Calculations on rhombohedral AlSiS in R-3m, rhombohedral (under biaxial strain of +0.75% in the (0001) plane) with LDA yield an E$_{strained}$ − E$_{unstrained}$ of 1.060 meV/atom and an average in-plane normal stress (+ tensile, − compressive) of 1.067 GPa.
With r²SCAN, we obtain for Mg2Pb3S3Se2 in R-3m (+1% biaxial strain in the (10-10) plane) an E$_{strained}$ − E$_{unstrained}$ of 1.541 meV/atom and an average in-plane normal stress (+ tensile, − compressive) of 1.016 GPa.
Calculations on GaB3Sb2As2 in Cm (+2% uniaxial strain along [010]) with PET-OMAD-S (machine-learned potential) yield an E$_{strained}$ − E$_{unstrained}$ of 3.107 meV/atom and a stress along the uniaxial loading direction (positive for tension) of 2.700 GPa.
Calculations on half-Heusler TiPdGe (under biaxial strain of -0.75% in the (110) plane) with PET-OMat-S (machine-learned potential) yield an E$_{strained}$ − E$_{unstrained}$ of 1.559 meV/atom and an average in-plane normal stress (+ tensile, − compressive) of -1.886 GPa.
With r²SCAN+D3(BJ)-ATM, we obtain for Ag2ZnSiS4 in Pc (+3% biaxial strain in the (010) plane, other dimensions held) an E$_{strained}$ − E$_{unstrained}$ of 17.25 meV/atom and an average in-plane normal stress (+ tensile, − compressive) of 4.157 GPa.
With r²SCAN+D3(BJ), we obtain for monoclinic Mo$_{3}$S$_{3}$Se$_{2}$Te in Cm, monoclinic (under biaxial strain of +1.5% in the (001) plane) an E$_{strained}$ − E$_{unstrained}$ of 6.376 meV/atom and an average in-plane normal stress (+ tensile, − compressive) of 3.320 GPa.
With r²SCAN+SOC, we obtain for hexagonal lanthanum indate (LaInO$_{3}$) in P6$_{3}$/mmc, hexagonal (uniaxially strained by -3% along [11-20], zero transverse strain) an E$_{strained}$ − E$_{unstrained}$ of 9.734 meV/atom and a stress along the uniaxial loading direction (positive for tension) of -6.760 GPa.
Calculations on rhombohedral InGa$_{3}$P$_{2}$As$_{2}$ in R3m, rhombohedral (shear strain of +3.38% between the [0001] and [1-100] directions) with r²SCAN yield an E$_{strained}$ − E$_{unstrained}$ of 3.259 meV/atom and a shear stress component of 1.365 GPa.
Calculations on Cu2InAlS4 in I-42m (-4.5% uniaxial strain along [001]) with PET-OMAD-S (machine-learned potential) yield an E$_{strained}$ − E$_{unstrained}$ of 5.499 meV/atom and a stress along the uniaxial loading direction (positive for tension) of -1.993 GPa.
With OFR2, we obtain for ilmenite-type magnesium metagermanate (under biaxial strain of +1.5% in the (10-10) plane) an E$_{strained}$ − E$_{unstrained}$ of 4.237 meV/atom and an average in-plane normal stress (+ tensile, − compressive) of 4.881 GPa.
With r²SCAN, we obtain for zincblende SiGe (under uniaxial strain of +2.25% in the [110] direction) an E$_{strained}$ − E$_{unstrained}$ of 5.024 meV/atom and a stress along the uniaxial loading direction (positive for tension) of 3.402 GPa.
With r²SCAN, we obtain for rhombohedral Hg$_{2}$Zn$_{3}$S$_{2}$Te$_{3}$ in R3m, rhombohedral (under biaxial strain of +0.5% in the (10-10) plane) an E$_{strained}$ − E$_{unstrained}$ of 0.334 meV/atom and an average in-plane normal stress (+ tensile, − compressive) of 0.405 GPa.
Calculations on ScGaAlN3 in P3m1 (+0.75% biaxial strain in the (0001) plane) with vdW-DF-C09 yield an E$_{strained}$ − E$_{unstrained}$ of 1.858 meV/atom and an average in-plane normal stress (+ tensile, − compressive) of 4.003 GPa.
With PBEsol, we obtain for rhombohedral Ba$_{4}$As$_{2}$HBr in R-3m, rhombohedral (under biaxial strain of +1.5% in the (0001) plane) an E$_{strained}$ − E$_{unstrained}$ of 1.401 meV/atom and an average in-plane normal stress (+ tensile, − compressive) of 0.448 GPa.
Calculations on KCuCl2 in I-42d (+1.5% biaxial strain in the (001) plane, other dimensions held) with MS1 yield an E$_{strained}$ − E$_{unstrained}$ of 1.299 meV/atom and an average in-plane normal stress (+ tensile, − compressive) of 1.049 GPa.
With PET-OMAD-S (machine-learned potential), we obtain for tetragonal In$_{5}$GaS$_{8}$ in I-4, tetragonal (under uniaxial strain of -1% in the [110] direction) an E$_{strained}$ − E$_{unstrained}$ of 0.425 meV/atom and a stress along the uniaxial loading direction (positive for tension) of -0.592 GPa.
With r²SCAN, we obtain for orthorhombic Ta$_{4}$Nb$_{4}$MnFe in Cmmm, orthorhombic (uniaxially strained by +2.4% along [010], zero transverse strain) (remark: doubtful) an E$_{strained}$ − E$_{unstrained}$ of 9.210 meV/atom.
Calculations on monoclinic Li$_{2}$CdSiSe$_{2}$STe in Cm, monoclinic (under biaxial strain of +0.8% in the (001) plane) with r²SCAN yield an E$_{strained}$ − E$_{unstrained}$ of 0.553 meV/atom and an average in-plane normal stress (+ tensile, − compressive) of 0.450 GPa.
Calculations on SrPb2O2I2 in C2/m (+1% biaxial strain in the (001) plane) with rVV10 yield an E$_{strained}$ − E$_{unstrained}$ of 1.127 meV/atom and an average in-plane normal stress (+ tensile, − compressive) of 0.596 GPa.
With PBEsol, we obtain for tetragonal Ba$_{2}$MgF$_{6}$ in I4/mmm, tetragonal (under biaxial strain of +0.75% in the (001) plane) an E$_{strained}$ − E$_{unstrained}$ of 0.590 meV/atom and an average in-plane normal stress (+ tensile, − compressive) of 0.848 GPa.
Calculations on monoclinic InGa$_{2}$BSb$_{4}$ in Pm, monoclinic ((001) biaxial strain, ε$_{∥}$ = +3%, ε$_{⊥}$ = 0) with r²SCAN yield an E$_{strained}$ − E$_{unstrained}$ of 19.06 meV/atom and an average in-plane normal stress (+ tensile, − compressive) of 3.451 GPa.
Calculations on cubic silver thiophosphate (Ag$_{3}$PS$_{4}$) in P-43m, cubic ((111) biaxial strain, ε$_{∥}$ = +1.5%, ε$_{⊥}$ = 0) with PET-MAD-S 1.6 (machine-learned potential) yield an E$_{strained}$ − E$_{unstrained}$ of 3.559 meV/atom and an average in-plane normal stress (+ tensile, − compressive) of 1.689 GPa.
Calculations on B-vanadium pentoxide (shear strain of +4.5% between the [001] and [010] directions) with N12 yield an E$_{strained}$ − E$_{unstrained}$ of 2.221 meV/atom and a shear stress component of 1.546 GPa.
Calculations on ilmenite-type zinc metastannate in R-3, rhombohedral (under uniaxial strain of +1.2% in the [0001] direction) with r²SCAN yield an E$_{strained}$ − E$_{unstrained}$ of 0.935 meV/atom and a stress along the uniaxial loading direction (positive for tension) of 2.202 GPa.